Computed values

Q: What does r²SCAN give for BaZr(AsO4)2 in C2/m?
A: The ratio of bulk to shear moduli (K/G) is 1.59, the longitudinal wave speed cL is 4.66 km/s, the S-wave velocity VS is 2.73 km/s, the average sound speed v_avg is 3.02 km/s, the Debye temperature is 357 K and the theoretical minimum κL is 0.88 W/mK.

Q: What does r²SCAN give for WPt12Ga3 in P4/mmm?
A: The N(EF) including spin-orbit coupling is 0.47 per eV per atom.

Q: What does r²SCAN give for IrPd2Pt in P4mm?
A: The electron occupation of the 5d subshell per iridium atom is 7.8, the occupied Ir 5d band center relative to the Fermi level is -3.44 eV, the electron occupation of the 4d subshell per palladium atom is 9.2, the occupied Pd 4d band center relative to the Fermi level is -2.85 eV, the electron occupation of the 5d subshell per platinum atom is 8.9 and the occupied Pt 5d band center relative to the Fermi level is -3.76 eV.

Q: What does r²SCAN shifted to the HSE06 gap give for Ag3PaF8 in I4/mmm?
A: The n(0) is 1.68, the high-frequency dielectric constant is 2.81, the refractive index at a wavelength of 589 nm is 1.71, the long-wavelength refractive-index anisotropy is 0.000, the birefringence (λ = 589 nm) is 0.001 and the Abbe coefficient is 30.

Task: estimate the r²SCAN+rVV10 result for CoNbSe4 in Pmn2_1.
Answer: V/N 20.7 Å³ per atom

Task: estimate the r²SCAN+rVV10 result for Cs3RbTl2I6 in C2/m.
Answer: theoretical smallest direct band-gap energy Eg,dir 3.76 eV and theoretical Eg^SOC 3.40 eV

Q: What does r²SCAN give for ScNbAl4 in F-43m?
A: The absorptance averaged over the solar spectrum in the opaque limit is 43 %, the luminous transmittance of a 10 nm thick film is 15 % and the mean imaginary dielectric constant ε₂ due to interband transitions at wavelengths of 800 to 2500 nm is 33.

Task: estimate the r²SCAN+rVV10 result for RbCuHfTe2Se in Cmcm.
Answer: shortest Cu–Se distance 2.45 angstrom, shortest Cu–Te distance 2.57 angstrom, shortest Hf–Se distance 2.74 angstrom and shortest Rb–Se distance 3.49 angstrom

Task: estimate the r²SCAN result for K2Ca2(SO4)3 in P212121.
Answer: avg. Bader charge (K) 0.90 e, avg. Bader charge (Ca) 1.69 e, avg. Bader charge (S) 4.09 e and avg. Bader charge (O) -1.45 e

Task: estimate the r²SCAN+rVV10 shifted to the HSE06 gap result for Cs2Sm2ZrS6 in C2/m (remark: 4f levels left out).
Answer: direct absorption edge (α = 1 μm⁻¹) 3.38 eV, theoretical absorption onset relative to the band gap 0.57 eV, direct absorption edge (α = 10 μm⁻¹) 3.55 eV, α at 589 nm (direct transitions only) 0.00 per μm and ideal solar cell efficiency for a 0.5 μm thick absorber with direct absorption only 1.7 %

Task: estimate the r²SCAN result for Li5AtCl4 in P3m1.
Answer: valence-band hole effective mass within the ab plane 0.65 m₀

Task: estimate the r²SCAN shifted to the HSE06 gap result for ScVNi2Sn2 in Pmn2_1.
Answer: n(0) 4.88, high-frequency dielectric constant 23.8, refractive index at a wavelength of 589 nm 3.89, long-wavelength refractive-index anisotropy 0.034, birefringence (λ = 589 nm) 0.337 and direct absorption edge (α = 1 μm⁻¹) 0.98 eV

Q: What does r²SCAN give for Ru2Zn3 in P4_132?
A: The V/N is 14.2 Å³ per atom.

Task: estimate the r²SCAN result for Mn3Co4Al in I4/mmm.
Answer: elastic constant C11 397 GPa, elastic constant C12 68.4 GPa, elastic constant C13 145 GPa, elastic constant C33 308 GPa, elastic constant C44 166 GPa and elastic constant C66 84.5 GPa

Task: estimate the r²SCAN result for Li5SbSe4 in Immm.
Answer: E_form -1.09 eV atom⁻¹

Q: What does r²SCAN give for CsLiGd2O4 in Cmcm?
A: The average on-site plus induced spin moment μs per Gd is 7 μB.